DFT results

According to PET-OMat-S (machine-learned potential), hexagonal PbTi4C2Se (space group P-6m2, #187) has a C44 of 88.71 GPa, a Voigt-Reuss-Hill Poisson ratio ν_VRH of 0.219, a longitudinal sound velocity v_l (polycrystalline) of 6.008 km/s, an aggregate shear-wave velocity V_S of 3.603 km/s and an elastic-constant Debye temperature T_D of 484.7 K.
At the HSE06+D3(BJ) level, trigonal Pt3TaS3Se5 (space group P3m1, #156) shows an electronic DOS in a window of about ±0.4 eV centered on the Fermi energy of 0.242 states/eV per atom.
According to hybrid DFT (HSE06), hexagonal Al3PtTiTa (space group P6_3mc, #186) has a computed VBM–CBM gap of 0.0 eV.
At the DFT-PBEsol level, monoclinic NiAgI4 (space group C2, #5) shows a net magnetization of 0.0 μB/atom.
According to DSH, tetragonal ScLaSrO4 (space group I4mm, #107) has a computed VBM–CBM gap of 6.0 eV.
At the PBEsol+DMFT level, La2VNiO6 (space group R-3) (+1% biaxial strain in the (0001) plane, other dimensions held) (remark: not the ground state) shows a largest lasting magnetic moment of any d shell in the paramagnetic regime of 1.847 Bohr magnetons and a largest instantaneous d-shell magnetic moment of 1.897 Bohr magnetons.
At the HSE06+D3 level, CCl3F3Ge (space group C2/m) (+2% uniaxial strain along [100]) shows a distance from F to its farthest first-shell neighbor of 1.345 Å.
According to DFT (r2SCAN), tetragonal GeCO4 (space group I-4, #82) has a CBM effective mass of 0.61 m₀.